Calculated properties

According to r2SCAN meta-GGA, Be impurity in tetragonal IrO2 in P4_2/mnm, tetragonal (chemical potentials bounded by the elemental phases or spontaneous vacancy formation, competing compounds not considered) (remark: this method missed its lab check; this route is in doubt) has a Q (V_Ir mechanism, equilibrium, Ir-rich, from the most stable site) of 7.61 eV and an equilibrium activation energy Q for diffusion via Ir vacancies in the O-rich limit, measured from its lowest-energy site of 4.76 eV.